DFT results

[GGA-PBEsol] orthorhombic La4Te7 [Cmm2], neutral Va_La, La-rich limit, 33-atom supercell (remark: doubtful: it relaxed to a cell whose proportions differ from the given one's by over 8%): formation energy = 4.92 eV
[HISS] WMo4S4Se6, atomically thin sheet (remark: doubtful): ionization potential = 6.22 eV